GLLB-SC predicts that Ge2Y2Te5 in P-3m1 (-1% uniaxial strain along [1-100]) has a calculated smallest direct gap of 1.498 eV.